Calculated properties

We ran mBEEF on tetragonal Al<sub>5</sub>Co<sub>2</sub>Ni<sub>2</sub>Pt [P4/mmm] (remark: doubtful: it includes the strain energy of another functional's geometry) and found that its energy relative to the P4mm order with 9% unlike pairs is -0.393 meV/atom.